Simulation summary

## Pb2AsTaO6 in Amm2, uniaxial strain ∥ [001]: -1%
DFT (PBEsol) results
longest distance from As to its first shell of neighbours: 1.795 Å
mean transverse strain: 0.139 %

## Ba2TiSnO6 in Pmm2, (010)-plane biaxial strain: -0.5%
DFT (PBEsol) results
longest distance from Sn to its first shell of neighbours: 2.093 Å
strain normal to the (010) plane: 0.323 %